First-principles data

compound & symmetry & case & method & remark & result \\
\hline
AuAg4Sn & P-1 & - & PBEsol & - & atomic volume 17.7 Å³/atom \\
TiPtGe2 & Pmc21 & (010) surface, 12.9 Å film & PET-OMAD-S (machine-learned potential) & - & E_surf 1.48 J m-2 \\
trigonal V₂W₂S₅Se₃ & #156 & substitutional P impurity at the S site (P_S) (site 1 of 5), doped with 20% phosphorus & r²SCAN+D3(BJ) & - & average DOS within approximately ±0.4 eV of the Fermi level 0.256 states/eV per atom; spin polarization near EF 8.43 %; total spin moment ms of the cell 1.205 μ_B; largest atomic spin magnetic moment 0.990 μ_B \\
SbBO₃ & - & substitutional Zn impurity at the Sb site (Zn_Sb) in a sheet, 1 of 6 replaced & HSE06 & doubtful & CBM depth below vacuum 6.02 eV \\